Relaxed structures from a DFT study of these cases:
- a layer of atomic N on the Al/Ru-terminated RuAl(110) surface; 5.3 N atoms/nm²
- subsurface interstitial N under the Al/Ru-terminated RuAl(110) surface
- inward diffusion of N at the Al/Ru-terminated RuAl(110) surface
- outward diffusion of N at the Al/Ru-terminated RuAl(110) surface
- the transition state for diffusion of N into the Al/Ru-terminated RuAl(110) surface

They can include metastable forms, forms that only their symmetry keeps from distorting, and reference structures, such as a clean host or a free molecule. Many lattices were held, and may come from another functional. Learned potentials proposed many of the starting structures, and made any amorphous part.

A slab (36 Al, 4 N and 36 Ru atoms), relaxed in rev-vdW-DF2 with the first 24 atoms held:
76
Lattice="8.9748 0 0 -2.9916 8.4615 0 0 0 24.1" pbc="T T F"
Ru 4.487 0 5.5
Al 1.994 0.705 5.5
Ru -0.499 1.41 5.5
Al 5.983 2.115 5.5
Ru 3.49 2.821 5.5
Al 0.997 3.526 5.5
Ru -1.496 4.231 5.5
Al 4.986 4.936 5.5
Ru 2.493 5.641 5.5
Al 0 6.346 5.5
Ru -2.493 7.051 5.5
Al 3.989 7.756 5.5
Al 0 0 7.615
Ru 6.482 0.705 7.615
Al 3.989 1.41 7.615
Ru 1.496 2.115 7.615
Al -0.997 2.821 7.615
Ru 5.485 3.526 7.615
Al 2.992 4.231 7.615
Ru 0.499 4.936 7.615
Al -1.994 5.641 7.615
Ru 4.487 6.346 7.615
Al 1.994 7.051 7.615
Ru -0.499 7.756 7.615
Ru 4.488 -0.001 9.723
Al 1.994 0.705 9.711
Ru 8.474 1.411 9.723
Al 5.981 2.117 9.711
Ru 3.49 2.821 9.721
Al 0.999 3.525 9.711
Ru -1.495 4.23 9.723
Al 4.986 4.936 9.711
Ru 2.491 5.642 9.723
Al -0.003 6.347 9.711
Ru -2.493 7.051 9.721
Al 3.991 7.755 9.711
Ru 6.481 0.705 11.821
Al 3.986 1.426 11.848
Ru 1.491 2.114 11.82
Al -0.998 2.82 11.835
Ru 5.488 3.527 11.82
Al 2.994 4.215 11.848
Ru 0.498 4.936 11.821
Al -1.998 5.657 11.848
Ru 4.483 6.345 11.82
Al 1.994 7.051 11.835
Ru -0.495 7.758 11.82
Al 5.985 8.446 11.848
Al 1.994 0.705 13.872
Al 5.975 2.133 13.883
Al 1.004 3.508 13.883
Al 4.985 4.936 13.872
Al -0.008 6.363 13.883
Al 3.996 7.739 13.883
Ru 4.51 0.022 13.976
Ru 8.452 1.387 13.977
Ru 3.489 2.82 14.028
Ru -1.473 4.253 13.976
Ru 2.469 5.618 13.977
Ru -2.494 7.051 14.028
Al -0.998 2.82 15.913
Al 1.994 7.051 15.913
Al 0.205 0.125 16.089
Al 3.783 1.285 16.088
Ru 1.466 2.274 16.098
Ru 5.513 3.366 16.097
Al 3.196 4.355 16.088
Al 6.775 5.515 16.088
Ru 4.458 6.505 16.098
Ru -0.47 7.596 16.097
Ru 6.481 0.705 16.262
Ru 0.498 4.935 16.262
N 5.251 1.858 17.17
N 1.728 3.783 17.171
N -0.732 6.088 17.17
N 4.719 8.013 17.171

A slab (36 Al, 4 N and 36 Ru atoms), relaxed in rev-vdW-DF2 with the first 24 atoms held:
76
Lattice="8.9748 0 0 -2.9916 8.4615 0 0 0 24.1" pbc="T T F"
Ru 4.487 0 5.5
Al 1.994 0.705 5.5
Ru -0.499 1.41 5.5
Al 5.983 2.115 5.5
Ru 3.49 2.821 5.5
Al 0.997 3.526 5.5
Ru -1.496 4.231 5.5
Al 4.986 4.936 5.5
Ru 2.493 5.641 5.5
Al 0 6.346 5.5
Ru -2.493 7.051 5.5
Al 3.989 7.756 5.5
Al 0 0 7.615
Ru 6.482 0.705 7.615
Al 3.989 1.41 7.615
Ru 1.496 2.115 7.615
Al -0.997 2.821 7.615
Ru 5.485 3.526 7.615
Al 2.992 4.231 7.615
Ru 0.499 4.936 7.615
Al -1.994 5.641 7.615
Ru 4.487 6.346 7.615
Al 1.994 7.051 7.615
Ru -0.499 7.756 7.615
Ru 4.486 0.002 9.72
Al 1.994 0.711 9.713
Ru -0.499 1.409 9.723
Al 5.983 2.116 9.71
Ru 3.49 2.822 9.723
Al 0.997 3.521 9.713
Ru -1.494 4.229 9.72
Al 4.987 4.938 9.714
Ru 2.495 5.638 9.719
Al 0 6.346 9.707
Ru 6.479 7.055 9.719
Al 3.987 7.755 9.714
Al 0 0.008 11.843
Ru 6.492 0.713 11.821
Al 3.985 1.402 11.845
Ru 1.496 2.116 11.837
Al -0.994 2.83 11.845
Ru 5.474 3.519 11.821
Al 2.992 4.224 11.843
Ru 0.506 4.939 11.813
Al 6.976 5.628 11.829
Ru 4.487 6.347 11.829
Al 1.999 7.066 11.829
Ru -0.506 7.754 11.813
Al 2.003 0.685 13.886
Al 5.983 2.116 13.875
Al 0.989 3.547 13.886
Al 5.003 4.914 13.889
Al 0 6.347 13.86
Al 3.972 7.78 13.889
Ru 4.476 0 13.983
Ru -0.474 1.429 14.014
Ru 3.465 2.803 14.014
Ru -1.485 4.233 13.983
Ru 2.519 5.656 13.969
Ru 6.455 7.038 13.97
Al 0.1 0 15.957
Al 2.893 4.233 15.957
Al -1.901 5.702 15.992
Al 1.901 6.992 15.992
Ru 6.512 0.582 16.103
Al 4.185 1.466 16.081
Al 7.782 2.766 16.081
Ru 5.455 3.651 16.103
Ru 0.488 4.847 16.113
Ru -0.488 7.846 16.113
Ru 1.496 2.116 16.273
Ru 4.487 6.348 16.263
N 2.685 0.923 17.174
N 0.307 3.309 17.175
N 4.306 4.673 17.171
N 4.669 8.022 17.171

A slab (36 Al, 4 N and 36 Ru atoms), relaxed in rev-vdW-DF2 with the first 24 atoms held:
76
Lattice="8.9748 0 0 -2.9916 8.4615 0 0 0 24.1" pbc="T T F"
Ru 4.487 0 5.5
Al 1.994 0.705 5.5
Ru -0.499 1.41 5.5
Al 5.983 2.115 5.5
Ru 3.49 2.821 5.5
Al 0.997 3.526 5.5
Ru -1.496 4.231 5.5
Al 4.986 4.936 5.5
Ru 2.493 5.641 5.5
Al 0 6.346 5.5
Ru -2.493 7.051 5.5
Al 3.989 7.756 5.5
Al 0 0 7.615
Ru 6.482 0.705 7.615
Al 3.989 1.41 7.615
Ru 1.496 2.115 7.615
Al -0.997 2.821 7.615
Ru 5.485 3.526 7.615
Al 2.992 4.231 7.615
Ru 0.499 4.936 7.615
Al -1.994 5.641 7.615
Ru 4.487 6.346 7.615
Al 1.994 7.051 7.615
Ru -0.499 7.756 7.615
Ru 4.489 0.002 9.72
Al 1.996 0.709 9.71
Ru -0.497 1.412 9.725
Al 5.985 2.115 9.713
Ru 3.491 2.822 9.725
Al 0.996 3.524 9.713
Ru -1.494 4.229 9.724
Al 4.987 4.936 9.711
Ru 2.495 5.639 9.719
Al 0.001 6.346 9.707
Ru -2.493 7.054 9.725
Al 3.988 7.757 9.712
Al -0.001 0.01 11.836
Ru 6.486 0.705 11.822
Ru 1.505 2.115 11.828
Ru 5.474 3.524 11.822
Al 2.986 4.232 11.847
Ru 0.504 4.941 11.816
Al 6.98 5.624 11.838
Ru 4.483 6.344 11.822
Al 1.995 7.059 11.845
Ru -0.5 7.758 11.814
Al 3.994 1.401 11.855
Al -0.995 2.83 11.852
Al 2.004 0.688 13.886
Al 5.986 2.119 13.876
Al 0.987 3.539 13.886
Al 4.995 4.924 13.893
Al -0.007 6.351 13.868
Ru 6.46 7.037 13.946
Al 3.979 7.762 13.888
Ru -0.475 1.435 13.993
Ru 3.467 2.812 14.004
Ru -1.485 4.23 14.001
Ru 2.495 5.65 13.993
Ru 1.497 8.453 14.011
Al 5.986 8.432 15.93
Al 4.192 1.492 16.034
Al 2.908 4.224 15.98
Al -1.93 5.727 16.021
Ru 6.526 0.581 16.093
Al 7.796 2.717 16.136
Ru 5.491 3.639 16.095
Ru 0.457 4.802 16.111
Al 1.806 6.936 16.087
Ru -0.541 7.855 16.096
Ru 4.515 6.353 16.17
Ru 1.477 2.091 16.261
N 2.742 0.935 17.133
N 0.328 3.288 17.199
N 4.343 4.65 17.16
N 3.281 7.54 17.151

A slab (36 Al, 4 N and 36 Ru atoms), relaxed in rev-vdW-DF2 with the first 24 atoms held:
76
Lattice="8.9748 0 0 -2.9916 8.4615 0 0 0 24.1" pbc="T T F"
Ru 4.487 0 5.5
Al 1.994 0.705 5.5
Ru -0.499 1.41 5.5
Al 5.983 2.115 5.5
Ru 3.49 2.821 5.5
Al 0.997 3.526 5.5
Ru -1.496 4.231 5.5
Al 4.986 4.936 5.5
Ru 2.493 5.641 5.5
Al 0 6.346 5.5
Ru -2.493 7.051 5.5
Al 3.989 7.756 5.5
Al 0 0 7.615
Ru 6.482 0.705 7.615
Al 3.989 1.41 7.615
Ru 1.496 2.115 7.615
Al -0.997 2.821 7.615
Ru 5.485 3.526 7.615
Al 2.992 4.231 7.615
Ru 0.499 4.936 7.615
Al -1.994 5.641 7.615
Ru 4.487 6.346 7.615
Al 1.994 7.051 7.615
Ru -0.499 7.756 7.615
Ru 4.484 0.001 9.724
Al 1.993 0.705 9.717
Ru -0.496 1.415 9.724
Al 5.981 2.126 9.699
Ru 3.49 2.819 9.723
Al 0.999 3.529 9.718
Ru -1.493 4.236 9.726
Al 4.988 4.925 9.705
Ru 2.492 5.639 9.727
Al 0 6.343 9.719
Ru -2.491 7.046 9.723
Al 3.989 7.758 9.696
Ru 6.468 0.72 11.786
Ru 1.505 2.123 11.833
Al -0.994 2.83 11.836
Ru 5.49 3.518 11.828
Ru 4.481 6.342 11.785
Al 1.985 7.044 11.835
Ru -0.499 7.751 11.834
Al -2.984 8.452 11.831
Al 3.978 1.424 11.855
Al 2.997 4.218 11.863
Ru 0.498 4.932 11.853
Al 6.977 5.645 11.86
Al 4.975 4.958 13.838
Al 3.977 7.779 13.781
Al 1.987 0.707 13.9
Ru -0.488 1.404 13.932
Al 5.988 2.075 13.9
Al 1.018 3.517 13.916
Al -0.019 6.338 13.915
Ru 7.455 4.219 14.032
Ru 2.492 5.639 14.002
Ru 6.461 7.045 14.008
Ru 1.475 8.456 13.963
Ru 3.534 2.823 14.069
Al -0.973 2.76 15.945
Ru 4.422 6.623 16
Al 1.962 7.074 15.975
Al 0.096 0.11 16.075
Ru 6.549 0.663 16.08
Al 3.791 1.234 16.106
Ru 1.474 2.237 16.124
Al 3.214 4.367 16.069
Al 6.74 5.531 16.075
Ru -0.534 7.58 16.133
Ru 5.522 3.227 16.23
Ru 0.493 4.913 16.295
N 4.966 4.983 16.847
N 5.367 1.614 17.175
N 1.797 3.791 17.155
N -0.784 6.026 17.177

A slab (36 Al, 4 N and 36 Ru atoms), relaxed in rev-vdW-DF2 with the first 24 atoms held:
76
Lattice="8.9748 0 0 -2.9916 8.4615 0 0 0 24.1" pbc="T T F"
Ru 4.487 0 5.5
Al 1.994 0.705 5.5
Ru -0.499 1.41 5.5
Al 5.983 2.115 5.5
Ru 3.49 2.821 5.5
Al 0.997 3.526 5.5
Ru -1.496 4.231 5.5
Al 4.986 4.936 5.5
Ru 2.493 5.641 5.5
Al 0 6.346 5.5
Ru -2.493 7.051 5.5
Al 3.989 7.756 5.5
Al 0 0 7.615
Ru 6.482 0.705 7.615
Al 3.989 1.41 7.615
Ru 1.496 2.115 7.615
Al -0.997 2.821 7.615
Ru 5.485 3.526 7.615
Al 2.992 4.231 7.615
Ru 0.499 4.936 7.615
Al -1.994 5.641 7.615
Ru 4.487 6.346 7.615
Al 1.994 7.051 7.615
Ru -0.499 7.756 7.615
Ru 4.493 0.004 9.723
Al 1.993 0.71 9.705
Ru -0.5 1.413 9.728
Al 5.982 2.115 9.722
Ru 3.488 2.816 9.727
Al 1.001 3.524 9.709
Ru 7.481 4.224 9.724
Al 4.987 4.927 9.706
Ru 2.495 5.642 9.723
Al 0.001 6.343 9.7
Ru 6.479 7.053 9.717
Al 3.988 7.765 9.714
Ru 6.498 0.711 11.85
Al 3.991 1.419 11.848
Ru 1.475 2.106 11.828
Ru 5.483 3.536 11.836
Al 2.986 4.215 11.847
Ru 0.488 4.934 11.808
Al -1.999 5.653 11.83
Ru 4.48 6.335 11.806
Al 1.994 7.054 11.832
Ru -0.492 7.756 11.795
Al 7.97 2.819 11.864
Al 5.982 8.449 11.857
Al 2.002 0.679 13.847
Al 5.956 2.145 13.899
Al 0.989 3.532 13.876
Al 4.961 4.968 13.9
Al 0.013 6.369 13.873
Al 4.027 7.693 13.877
Ru 4.513 0.007 13.979
Ru 3.464 2.809 14.022
Ru -1.495 4.276 13.975
Ru 2.438 5.618 13.959
Ru -2.441 7.048 13.968
Ru 8.465 1.413 14.067
Al -1.103 3.123 16.034
Ru 4.477 6.371 16.026
Al 2.104 7.086 15.978
Ru 6.479 0.713 16.054
Al 3.862 1.304 16.075
Ru 1.473 2.149 16.064
Ru 5.467 3.434 16.119
Al 3.145 4.334 16.07
Ru -0.452 7.634 16.092
Ru 0.571 4.93 16.249
Al 6.791 5.58 16.177
Al -2.894 8.192 16.162
N -0.499 1.441 16.294
N 5.461 1.871 17.129
N 1.692 3.655 17.142
N -0.608 6.128 17.174

A slab (36 Al, 4 N and 36 Ru atoms), relaxed in rev-vdW-DF2 with the first 24 atoms held:
76
Lattice="8.9748 0 0 -2.9916 8.4615 0 0 0 24.1" pbc="T T F"
Ru 4.487 0 5.5
Al 1.994 0.705 5.5
Ru -0.499 1.41 5.5
Al 5.983 2.115 5.5
Ru 3.49 2.821 5.5
Al 0.997 3.526 5.5
Ru -1.496 4.231 5.5
Al 4.986 4.936 5.5
Ru 2.493 5.641 5.5
Al 0 6.346 5.5
Ru -2.493 7.051 5.5
Al 3.989 7.756 5.5
Al 0 0 7.615
Ru 6.482 0.705 7.615
Al 3.989 1.41 7.615
Ru 1.496 2.115 7.615
Al -0.997 2.821 7.615
Ru 5.485 3.526 7.615
Al 2.992 4.231 7.615
Ru 0.499 4.936 7.615
Al -1.994 5.641 7.615
Ru 4.487 6.346 7.615
Al 1.994 7.051 7.615
Ru -0.499 7.756 7.615
Ru 4.486 0.001 9.726
Al 1.998 0.704 9.714
Ru -0.495 1.417 9.725
Al 5.984 2.117 9.706
Ru 3.495 2.82 9.721
Al 1.004 3.53 9.719
Ru -1.492 4.225 9.724
Al 4.99 4.93 9.706
Ru 2.493 5.642 9.726
Al 0.001 6.345 9.714
Ru -2.493 7.051 9.719
Al 3.989 7.762 9.699
Ru 6.472 0.707 11.808
Ru 1.497 2.11 11.821
Ru 5.492 3.524 11.828
Al 2.974 4.213 11.84
Ru 0.477 4.931 11.846
Al 6.969 5.644 11.824
Ru 4.477 6.344 11.797
Al 1.983 7.049 11.841
Ru -0.508 7.749 11.835
Al 5.977 8.454 11.837
Al 3.983 1.418 11.856
Al -0.996 2.816 11.855
Al 4.863 4.92 13.807
Al 4.001 7.752 13.847
Al 2.008 0.71 13.896
Al 5.991 2.113 13.888
Al 1.019 3.502 13.901
Al 0.045 6.383 13.913
Ru 4.507 0.013 13.985
Ru -0.479 1.39 13.967
Ru 3.499 2.818 14.04
Ru -1.445 4.281 14.019
Ru 2.457 5.626 13.986
Ru -2.439 7.051 14
N 6.151 5.379 15.131
Al -0.919 2.794 15.975
Ru 4.533 6.564 16.024
Al 2.1 7.087 16.014
Ru 6.528 0.758 16.096
Al 3.872 1.3 16.104
Ru 1.518 2.216 16.111
Ru 5.628 3.449 16.127
Al 3.244 4.405 16.123
Ru -0.461 7.636 16.109
Al 0.079 0.101 16.173
Ru 0.55 4.922 16.259
Al 6.574 5.629 17.017
N 5.404 1.88 17.126
N 1.782 3.749 17.152
N -0.609 6.108 17.183

A slab (36 Al, 4 N and 36 Ru atoms), relaxed in rev-vdW-DF2 with the first 24 atoms held:
76
Lattice="8.9748 0 0 -2.9916 8.4615 0 0 0 24.1" pbc="T T F"
Ru 4.487 0 5.5
Al 1.994 0.705 5.5
Ru -0.499 1.41 5.5
Al 5.983 2.115 5.5
Ru 3.49 2.821 5.5
Al 0.997 3.526 5.5
Ru -1.496 4.231 5.5
Al 4.986 4.936 5.5
Ru 2.493 5.641 5.5
Al 0 6.346 5.5
Ru -2.493 7.051 5.5
Al 3.989 7.756 5.5
Al 0 0 7.615
Ru 6.482 0.705 7.615
Al 3.989 1.41 7.615
Ru 1.496 2.115 7.615
Al -0.997 2.821 7.615
Ru 5.485 3.526 7.615
Al 2.992 4.231 7.615
Ru 0.499 4.936 7.615
Al -1.994 5.641 7.615
Ru 4.487 6.346 7.615
Al 1.994 7.051 7.615
Ru -0.499 7.756 7.615
Al 1.996 0.71 9.704
Ru -0.499 1.41 9.72
Al 5.98 2.116 9.716
Ru 3.503 2.826 9.745
Al 0.996 3.529 9.709
Ru 7.461 4.224 9.746
Al 4.983 4.934 9.719
Ru 2.49 5.642 9.723
Al -0.004 6.335 9.707
Ru -2.494 7.051 9.719
Al 3.99 7.752 9.685
Ru 1.496 8.458 9.718
Ru 6.486 0.677 11.789
Al 4 1.386 11.848
Ru 1.521 2.126 11.82
Al -0.981 2.79 11.834
Ru 0.464 4.929 11.839
Ru 4.472 6.362 11.805
Al 1.976 7.035 11.841
Ru -0.492 7.757 11.805
Al -2.976 8.459 11.832
Ru 5.482 3.537 11.873
Al 2.965 4.26 11.856
Al -2.008 5.685 11.852
Al 2.015 0.704 13.862
Al 6.083 1.809 13.908
Al 0.998 3.506 13.879
Al -0.033 6.367 13.892
Al 4.003 7.748 13.908
Ru -0.457 1.388 13.956
Ru 3.475 2.817 14.036
N 5.488 3.547 13.986
Ru -1.479 4.254 14.019
Al 4.851 5.273 13.966
Ru 2.396 5.635 14.014
Ru -2.446 7.095 14.001
Ru 1.476 8.429 14.004
Al -0.975 2.769 15.961
Al 0.012 0.07 16.128
Al 3.863 1.28 16.129
Ru 1.494 2.185 16.073
Ru 5.501 3.447 16.088
Ru 4.461 6.502 16.107
Al 2.056 7.091 16.06
Ru -0.494 7.645 16.116
Ru 6.487 0.761 16.167
Al 3.16 4.417 16.172
Ru 0.473 4.902 16.218
Al 6.75 5.62 16.2
N 1.672 3.709 17.14
N 5.394 1.931 17.181
N -0.641 6.116 17.175

A slab (36 Al, 4 N and 36 Ru atoms), relaxed in rev-vdW-DF2 with the first 24 atoms held:
76
Lattice="8.9748 0 0 -2.9916 8.4615 0 0 0 24.1" pbc="T T F"
Ru 4.487 0 5.5
Al 1.994 0.705 5.5
Ru -0.499 1.41 5.5
Al 5.983 2.115 5.5
Ru 3.49 2.821 5.5
Al 0.997 3.526 5.5
Ru -1.496 4.231 5.5
Al 4.986 4.936 5.5
Ru 2.493 5.641 5.5
Al 0 6.346 5.5
Ru -2.493 7.051 5.5
Al 3.989 7.756 5.5
Al 0 0 7.615
Ru 6.482 0.705 7.615
Al 3.989 1.41 7.615
Ru 1.496 2.115 7.615
Al -0.997 2.821 7.615
Ru 5.485 3.526 7.615
Al 2.992 4.231 7.615
Ru 0.499 4.936 7.615
Al -1.994 5.641 7.615
Ru 4.487 6.346 7.615
Al 1.994 7.051 7.615
Ru -0.499 7.756 7.615
Ru 4.492 0.003 9.715
Al 1.997 0.701 9.671
Ru -0.499 1.413 9.72
Al 5.984 2.123 9.721
Ru 3.496 2.822 9.72
Al 0.995 3.541 9.708
Ru -1.488 4.231 9.747
Al 4.987 4.932 9.717
Ru 2.487 5.641 9.746
Al 0.001 6.337 9.707
Ru 6.478 7.049 9.721
Al 3.989 7.756 9.712
Ru 6.483 0.705 11.836
Al 4.01 1.426 11.836
Ru 1.504 2.093 11.756
Al 3.007 4.2 11.85
Al 6.953 5.675 11.849
Ru 4.454 6.338 11.843
Al 1.982 7.081 11.838
Ru -0.501 7.771 11.77
Al 5.967 8.445 11.836
Al 7.979 2.793 11.859
Ru 5.506 3.541 11.862
Ru 0.483 4.931 11.871
Al 2 0.695 13.808
Al 6.021 2.126 13.926
Al 1.128 3.182 13.877
Al 4.959 4.969 13.924
Al -0.093 6.648 13.902
Al 3.974 7.733 13.915
Ru 4.514 0.052 13.987
Ru 8.46 1.361 13.993
Ru 3.538 2.817 14.014
Ru -1.508 4.269 14.041
N 0.498 4.89 14.04
Ru 2.437 5.635 13.997
Ru 6.469 7.066 13.996
Al -0.923 2.824 16.007
Ru 4.375 6.324 16.031
Ru 6.471 0.797 16.15
Al 3.928 1.373 16.11
Ru 1.495 1.857 16.073
Ru 5.513 3.468 16.129
Al 2.986 4.21 16.09
Al 2.055 7.163 16.063
Ru -0.525 7.803 16.124
Al 5.84 8.372 16.145
Ru 0.405 5.211 16.205
Al 6.723 5.658 16.205
N 0.969 3.504 16.73
N 5.45 1.953 17.222
N -0.755 6.321 17.236

A slab (36 Al, 4 N and 36 Ru atoms), relaxed in rev-vdW-DF2 with the first 24 atoms held:
76
Lattice="8.9748 0 0 -2.9916 8.4615 0 0 0 24.1" pbc="T T F"
Ru 4.487 0 5.5
Al 1.994 0.705 5.5
Ru -0.499 1.41 5.5
Al 5.983 2.115 5.5
Ru 3.49 2.821 5.5
Al 0.997 3.526 5.5
Ru -1.496 4.231 5.5
Al 4.986 4.936 5.5
Ru 2.493 5.641 5.5
Al 0 6.346 5.5
Ru -2.493 7.051 5.5
Al 3.989 7.756 5.5
Al 0 0 7.615
Ru 6.482 0.705 7.615
Al 3.989 1.41 7.615
Ru 1.496 2.115 7.615
Al -0.997 2.821 7.615
Ru 5.485 3.526 7.615
Al 2.992 4.231 7.615
Ru 0.499 4.936 7.615
Al -1.994 5.641 7.615
Ru 4.487 6.346 7.615
Al 1.994 7.051 7.615
Ru -0.499 7.756 7.615
Ru 4.513 0.007 9.739
Al 2.016 0.679 9.707
Ru 8.474 1.412 9.729
Al 5.961 2.147 9.723
Ru 3.471 2.815 9.74
Al 0.991 3.551 9.713
Ru 7.47 4.253 9.696
Al 4.974 4.922 9.711
Ru 2.494 5.641 9.727
Al 0.012 6.355 9.705
Ru -2.485 7.026 9.694
Al 3.998 7.73 9.715
N 8.472 1.41 11.842
Ru 1.491 2.104 11.843
Ru 0.517 4.973 11.841
Ru 4.464 6.299 11.843
Ru -0.444 7.746 11.831
Ru 6.485 0.708 11.854
Al 3.992 1.423 11.863
Al 7.86 3.134 11.866
Ru 5.439 3.548 11.868
Al 2.963 4.214 11.864
Al -1.993 5.649 11.866
Al 2.023 7.054 11.851
Al -2.879 8.146 11.859
Al 2.023 0.672 13.9
Al 5.949 2.153 13.938
Al 0.992 3.54 13.915
Al 0.019 6.368 13.927
Al 4.025 7.688 13.922
Ru 4.526 0.005 13.986
Ru 8.474 1.399 13.976
Ru 3.46 2.816 14.032
Al 4.963 4.964 13.97
Ru 2.449 5.619 13.997
Ru -2.439 7.041 14.041
Ru -1.492 4.284 14.059
Al 7.967 2.812 15.959
Al 2.075 7.074 16.015
Al 0.005 0.025 16.116
Ru 6.509 0.747 16.098
Al 3.84 1.289 16.095
Ru 1.436 2.158 16.096
Al 3.176 4.365 16.126
Ru 4.482 6.446 16.08
Ru -0.489 7.624 16.136
Ru 5.502 3.401 16.16
Al 6.767 5.559 16.229
Ru 0.506 4.896 16.281
N 1.713 3.676 17.147
N 5.389 1.825 17.163
N -0.637 6.102 17.209

A slab (36 Al, 4 N and 36 Ru atoms), relaxed in rev-vdW-DF2 with the first 24 atoms held:
76
Lattice="8.9748 0 0 -2.9916 8.4615 0 0 0 24.1" pbc="T T F"
Ru 4.487 0 5.5
Al 1.994 0.705 5.5
Ru -0.499 1.41 5.5
Al 5.983 2.115 5.5
Ru 3.49 2.821 5.5
Al 0.997 3.526 5.5
Ru -1.496 4.231 5.5
Al 4.986 4.936 5.5
Ru 2.493 5.641 5.5
Al 0 6.346 5.5
Ru -2.493 7.051 5.5
Al 3.989 7.756 5.5
Al 0 0 7.615
Ru 6.482 0.705 7.615
Al 3.989 1.41 7.615
Ru 1.496 2.115 7.615
Al -0.997 2.821 7.615
Ru 5.485 3.526 7.615
Al 2.992 4.231 7.615
Ru 0.499 4.936 7.615
Al -1.994 5.641 7.615
Ru 4.487 6.346 7.615
Al 1.994 7.051 7.615
Ru -0.499 7.756 7.615
Al 1.996 0.712 9.718
Ru -0.497 1.414 9.721
Al 5.975 2.106 9.72
Ru 3.496 2.816 9.729
Al 1.007 3.522 9.721
Ru -1.484 4.203 9.695
Al 4.96 4.928 9.699
Al -0.013 6.341 9.697
Ru -2.5 7.077 9.693
Al 3.977 7.758 9.713
Ru 1.482 8.457 9.748
Ru 2.477 5.639 9.752
Al 6.8 5.583 11.62
Al 0.002 0.006 11.833
Ru 6.497 0.713 11.84
Ru 1.516 2.122 11.846
Al -0.99 2.814 11.834
Ru 4.47 6.356 11.838
Al 4.004 1.419 11.886
Ru 5.484 3.509 11.851
Al 3.014 4.217 11.874
Ru 0.517 4.943 11.863
Al 2.023 7.076 11.882
Ru -0.471 7.767 11.851
N -0.96 6.012 12.937
Al 2.059 0.742 13.942
Al 6.042 2.144 13.925
Al 1.085 3.517 13.945
Al 5.018 4.973 13.924
Al 4.067 7.764 13.906
Ru 4.58 0.056 14.046
Ru -0.443 1.419 13.977
Ru -1.444 4.27 14.025
Ru 2.552 5.631 14.012
Ru -2.407 7.078 14.001
Ru 3.547 2.84 14.069
Al 0.29 6.459 14.192
Al -0.9 2.831 15.97
Ru 4.592 6.487 16.034
Al 0.088 0.085 16.128
Ru 6.569 0.781 16.138
Ru 5.613 3.446 16.124
Al 3.281 4.407 16.149
Al 2.194 7.106 16.091
Al 3.917 1.342 16.152
Ru 1.535 2.222 16.156
Al 6.853 5.593 16.233
Ru -0.421 7.676 16.22
Ru 0.574 4.949 16.347
N 5.484 1.904 17.182
N 1.833 3.749 17.191
N -0.593 6.13 17.273

A slab (36 Al, 4 N and 36 Ru atoms), relaxed in rev-vdW-DF2 with the first 24 atoms held:
76
Lattice="8.9748 0 0 -2.9916 8.4615 0 0 0 24.1" pbc="T T F"
Ru 4.487 0 5.5
Al 1.994 0.705 5.5
Ru -0.499 1.41 5.5
Al 5.983 2.115 5.5
Ru 3.49 2.821 5.5
Al 0.997 3.526 5.5
Ru -1.496 4.231 5.5
Al 4.986 4.936 5.5
Ru 2.493 5.641 5.5
Al 0 6.346 5.5
Ru -2.493 7.051 5.5
Al 3.989 7.756 5.5
Al 0 0 7.615
Ru 6.482 0.705 7.615
Al 3.989 1.41 7.615
Ru 1.496 2.115 7.615
Al -0.997 2.821 7.615
Ru 5.485 3.526 7.615
Al 2.992 4.231 7.615
Ru 0.499 4.936 7.615
Al -1.994 5.641 7.615
Ru 4.487 6.346 7.615
Al 1.994 7.051 7.615
Ru -0.499 7.756 7.615
Ru 4.491 0.001 9.725
Al 1.975 0.732 9.709
Ru 8.452 1.406 9.741
Al 5.973 2.146 9.725
Ru 3.485 2.842 9.701
Al 0.986 3.516 9.704
Ru -1.496 4.23 9.727
Al 5.001 4.94 9.712
Ru 2.503 5.617 9.693
Al 0.007 6.319 9.713
Ru -2.471 7.055 9.739
Al 4.01 7.73 9.712
N 4.49 0.006 11.846
Ru 1.455 2.132 11.835
Al 7.939 2.818 11.849
Ru 0.475 4.89 11.843
Ru 4.525 6.327 11.842
Ru -0.476 7.77 11.841
Al -2.986 8.449 11.845
Ru 6.467 0.691 11.857
Al 3.881 1.731 11.886
Ru 5.504 3.575 11.871
Al 2.992 4.228 11.87
Al -1.964 5.657 11.861
Al 2.1 6.739 11.854
Al 1.959 0.745 13.902
Ru 8.432 1.393 13.945
Al 5.956 2.149 13.943
Al 0.985 3.492 13.929
Al 0.008 6.315 13.92
Al 4.037 7.685 13.922
Ru -1.49 4.25 14.024
Al 4.98 4.987 13.969
Ru 2.451 5.591 14.037
Ru -2.424 7.068 13.976
Ru 1.49 8.453 14.016
Ru 3.478 2.844 14.096
Al 7.964 2.784 15.945
Al 2.077 7.051 16.04
Al 8.961 0.034 16.076
Ru 6.451 0.73 16.1
Al 3.825 1.304 16.126
Ru 1.433 2.161 16.128
Al 6.78 5.571 16.148
Ru 4.488 6.448 16.077
Ru -0.481 7.635 16.103
Ru 5.506 3.407 16.164
Al 3.181 4.376 16.197
Ru 0.497 4.894 16.28
N 5.38 1.845 17.182
N 1.701 3.689 17.178
N -0.649 6.117 17.176
